First-principles data

zinc-blende aluminium arsenide, aluminum monovacancy (VAl), overall spin moment 2 μB when the defect charge is -1, 1 μB when it is -2
functional: HSE06
remark: the spin is unsure; the carrier changes its orbital on the way; from an extrapolated curve; such barriers missed their lab check, and real ones can be far lower
classical barrier for hole capture at charge state -2 (configuration-coordinate diagram): 0.87 eV

monoclinic HfO2 (P21/c), In on Hf's site next to Lu on Hf's site, net spin 1 μB at charge -1 and 0 μB at charge -2, in a metastable form at charge -1
functional: DD-r2SCAN
remark: one charge is never the lowest (negative U); the pair isn't bound at some charges; the host also self-traps holes; from an extrapolated curve; such barriers missed their lab check, and real ones can be far lower
classical barrier for hole capture at charge state -2 (configuration-coordinate diagram): 0.01 eV
Marcus barrier height for hole trapping at the defect with charge -2: 0.00 eV

rock-salt magnesium monoxide, gallium dopant on a magnesium site (GaMg), overall spin moment 0 μB when the defect charge is +1, 1 μB when it is 0
functional: r2SCAN
remark: one charge is never the lowest (negative U); such barriers missed their lab check, and real ones can be far lower
classical barrier for hole capture at charge state 0 (configuration-coordinate diagram): 1.92 eV

bixbyite diindium trioxide (Ia3̄), arsenic dopant on an oxygen site (AsO), μ_tot(q = +3) = 0 μB, μ_tot(q = +2) = 1 μB, q = +3 in a metastable atomic configuration
functional: HISS
remark: it has rearranged away from the named sites; a lower electronic state was found; one charge is never the lowest (negative U); one vibration describes it poorly; the host also self-traps holes; such barriers missed their lab check, and real ones can be far lower
classical barrier for hole capture at charge state +2 (configuration-coordinate diagram): 0.01 eV